When H at an interstitial site near the interface between the WS₂ monolayer and its amorphous HfO₂ overlayer (interface 1, depth 4.3 Å into a-HfO₂, CN(Hf) = 1 and CN(O) = 1 for charge +1, CN(Hf) = 2 for charge -1) is calculated with r²SCAN+rVV10 (remark: one site in one model; a metastable level in HSE06; its depth differs with its charge; the same calculation in HSE06 missed its lab check), the transition level above valence band of monolayer WS2 (0/-1) is 0.20 eV.